[r2SCAN] CsNa2SbSeS3 (Cm): hole effective mass (harmonic mean over directions) = 2.079 m_e, Γ-point frequency of the computational cell's topmost phonon branch = 373.1 cm⁻¹, ΔE_mix vs. I-42m CsNa2SbSe4 and I-42m CsNa2SbS4 = 0.749 meV atom⁻¹
[vdW-DF3-opt2] Mg4S2SeTe (I-42m, tetragonal) (remark: doubtful): hole effective mass (harmonic mean over directions) = 0.857 m_e
[r2SCAN] Al7N2P5 (R3m, rhombohedral): hole effective mass (harmonic mean over directions) = 0.470 m_e
[PBEsol] CdK2SiS3Te (Cm, monoclinic) (remark: doubtful): hole effective mass (harmonic mean over directions) = 1.003 m_e
[LDA] strontium aluminum carbide (SrAl2C2) (P-3m1, trigonal): hole effective mass (harmonic mean over directions) = 0.473 m_e, Voigt–Reuss–Hill shear modulus = 109.8 GPa, isotropic Young's modulus in the Voigt–Reuss–Hill (VRH) scheme = 256.7 GPa, c11 = 283.3 GPa, c12 = 56.42 GPa
[PBEsol] lutetium scandium tantalum oxide (LuScTa2O8) (P2, monoclinic) (remark: doubtful): hole effective mass (harmonic mean over directions) = 2.065 m_e
[PBEsol] scandium aluminum fluoride (ScAlF6) (R-3, rhombohedral) (remark: doubtful): hole effective mass (harmonic mean over directions) = 2.985 m_e
[PBEsol] Mg2Ge2PAs3 (C2, monoclinic): hole effective mass (harmonic mean over directions) = 0.173 m_e, Voigt–Reuss–Hill shear modulus = 26.06 GPa, isotropic Young's modulus in the Voigt–Reuss–Hill (VRH) scheme = 68.21 GPa, Poisson's ratio (Voigt–Reuss–Hill average) = 0.309, longitudinal sound velocity vl (polycrystalline) = 4.910 km/s, polycrystalline shear wave velocity = 2.583 km/s
[r2SCAN+rVV10] Mg2Nb2Se7 (C2/m): hole effective mass (harmonic mean over directions) = 0.466 m_e
[LMBJ] NaAgIn2Se3Te (P1): hole effective mass (harmonic mean over directions) = 0.685 m_e
[LAK] sodium beryllium phosphide (NaBeP) (P4/nmm, tetragonal): hole effective mass (harmonic mean over directions) = 0.406 m_e
[AM05] potassium palladium sulfide (K2PdS3) (C2/m, monoclinic) (remark: doubtful): hole effective mass (harmonic mean over directions) = 1.396 m_e
[rVV10] zinc lead oxide (ZnPb3O4) (Pmm2, orthorhombic) (remark: doubtful): hole effective mass (harmonic mean over directions) = 0.718 m_e
[r2SCAN] LaTlS2 (R-3m): hole effective mass (harmonic mean over directions) = 0.435 m_e
[r2SCAN] In3AlSbAs3 (Amm2) (remark: doubtful: the gap is so narrow that the bands may be inverted): hole effective mass (harmonic mean over directions) = 0.076 m_e
[rev-vdW-DF2] Sc2SiGeTe6 (R3, rhombohedral): hole effective mass (harmonic mean over directions) = 0.296 m_e
[PBEsol] scandium lanthanum bismuth oxide (Sc2LaBiO6) (Cc, monoclinic) (remark: doubtful): hole effective mass (harmonic mean over directions) = 5.041 m_e
[r2SCAN+D3(BJ)-ATM] Mg3Ga2O6 (R3m): hole effective mass (harmonic mean over directions) = 2.618 m_e
[r2SCAN+rVV10] SnTiO3 (P21/m): hole effective mass (harmonic mean over directions) = 1.127 m_e
[HLE17] strontium calcium oxide (Sr5CaO6) (C2/m, monoclinic): hole effective mass (harmonic mean over directions) = 1.058 m_e
[r2SCAN] sodium potassium thallium bromide (NaKTl2Br4) (Cmmm, orthorhombic) (remark: doubtful): hole effective mass (harmonic mean over directions) = 0.376 m_e
[PBEsol] CuAu-ordered AlGaN2, at a pressure of 12 GPa: hole effective mass (harmonic mean over directions) = 0.556 m_e
[revTPSS] TaK3SeTe3 (R3m, rhombohedral): hole effective mass (harmonic mean over directions) = 0.716 m_e
[EV93] Mg3Rb2GeP4 (C222, orthorhombic) (remark: doubtful): hole effective mass (harmonic mean over directions) = 1.058 m_e